First-principles data

## MnKCl3 in #140, v_Cl⁰ center (2-fold site), 30 atoms per supercell, pure elements as reference
PBEsol results
defect formation energy: 3.81 eV

## TcBr3 in #59, W_Tc center, doped with 12.5% tungsten
LDA results
density of states within about 0.4 eV of the Fermi level: 0.858 states/eV per atom

## ordered Mg0.5Zn0.5Te, slab model of the (110) surface, with a thickness of about 11 Å
HISS results
electron affinity: 3.22 eV

## beta1-AlCu3 in #225, Cr_Cu center (next to 4 Al and 4 Cu), 1 of 24 replaced
PBEsol results
substitution energy: 1.25 eV

## Zn2Ag5Ca2 in #123, Cd_Zn center, 1 of 8 replaced
HSE06 results
density of states within about 0.4 eV of the Fermi level: 0.338 states/eV per atom

## CoAuNa2O4(010) surface in #38, film thickness 7.2 Å
r2SCAN results
remark: not the ground state
mean distance to the nearest neighbour: 1.963 Å
distance between the film's outermost nuclei: 5.183 Å
shortest distance between two atoms: 1.820 Å

## SnPb4SSe4(010) surface in #12, film thickness 6.4 Å
HSE06 results
calculated band gap: 0.00 eV

## Al7Cu2Ca3 in #12
PBEsol results
remark: doubtful: it relaxed to a cell whose proportions differ from the given one's by over 8%
volume: 18.8 Å³/atom

## Pb3O4 in #55, B_O center (4-fold site), 1 of 16 replaced
v2-sregTM results
net spin moment of the cell: 0.999 μB
largest spin moment on one atom: 0.241 μB

## AgRaLiAs2(100) surface in #119, film thickness 6.9 Å
r2SCAN results
surface energy: 0.73 J/m2

## Rh3Zr2Hf, slab model of the (001) surface, approximately 15 Å thick, indexed in the ordered unit cell, with Ir on the outermost Rh sites
PBEsol results
work function: 3.87 eV

## AgSn5 in Cmmm, (100) surface, 10.0 Å film
r2SCAN results
remark: doubtful
density of states within about 0.2 eV of the Fermi level: 0.360 states/eV per atom

## InGaS2 in P21/m, (010) surface, 9.2 Å film
HSE06 results
electron affinity: 3.29 eV

## fergusonite LuNbO4 in C2/c, S substituting for O (3-fold site), 1 in 16
r2SCAN results
substitution energy: 4.46 eV

## NdLa3S4F4 in #107
HSE06 results
largest spin moment on one atom: 2.845 μB

## Ga2Pt7Ba3(100) surface in #12, film thickness 9.2 Å
HSE06 results
remark: doubtful: it includes the strain energy of another functional's geometry
surface energy: 1.03 J/m2

## PVS4 in P-1, neutral V vacancy, 36-atom cell, from the pure elements
N12 results
remark: doubtful: it includes the strain energy of another functional's geometry
defect formation energy: 4.89 eV

## CdV2Cl6 in #12, ultrathin sheet, 2L
HSE06 results
remark: not the ground state
calculated band gap: 3.46 eV

## Sc5C in R-3m, (11-20) surface, 6.5 Å film
r2SCAN+D3(BJ) results
work function: 3.03 eV

## Hg4CdSe3STe in #20
PET-OMat-S (machine-learned potential) results
volume: 31.0 Å³/atom

## SnCs2Br4I2 in #139
PBEsol results
mean electron mass: 0.28 m_e

## Sr4RuGaO8 in Cmmm
HSE12s results
remark: not the ground state
calculated gap between filled and empty levels: 2.667 eV
largest spin moment on one atom: 1.891 μB

## Y8SiAs4S3 in #166
r2SCAN results
lattice constant a: 8.108 Å
lattice constant c: 19.81 Å

## AlAg(100) surface in #12, film thickness 4.1 Å
HSE06 results
remark: doubtful
density of states within about 0.2 eV of the Fermi level: 0.370 states/eV per atom

## Sn2Ta(100) surface in #70, film thickness 7.0 Å
r2SCAN results
density of states within about 0.2 eV of the Fermi level: 0.600 states/eV per atom

## Ag2SrS2 in #70, K_Sr center, 1 of 6 replaced
r2SCAN+rVV10 results
substitution energy: 3.27 eV

## AlAu(100) surface in #62, film thickness 15.5 Å
LDA results
calculated band gap: 0.00 eV
measured: bulk AlAu (monoclinic B31, P21/m): band gap = 0 eV (metallic, no gap)

## CaLaCo4P4 in P4/mmm
r2SCAN results
density of states within about 0.2 eV of the Fermi level: 0.497 states/eV per atom
spin polarisation near the Fermi level: 15.01 %
largest spin moment on one atom: 0.760 μB

## GeTeSe in #14
rev-vdW-DF2 results
energy of formation: -0.08 eV/atom

## GaIrZr4 in #124, Ir_Ga⁰ center, 24 atoms per supercell, pure elements as reference
HSE06 results
remark: doubtful: it includes the strain energy of another functional's geometry
defect formation energy: -0.52 eV

## NiZrSi in #129
PET-OMat-S (machine-learned potential) results
shear modulus (Hill average): 83.12 GPa
Young's modulus (Hill average): 211.0 GPa
elastic constant C11: 225.0 GPa
elastic constant C12: 97.37 GPa
elastic constant C13: 120.2 GPa
elastic constant C33: 254.1 GPa

## GaIn2BAs4 in #25, S_As center (next to 2 B), 1 of 16 replaced
PBEsol+D3 results
remark: doubtful: the moment doesn't fit the electron count, so bands are partly filled on this k-mesh
net spin moment of the cell: 0.748 μB
largest spin moment on one atom: 0.394 μB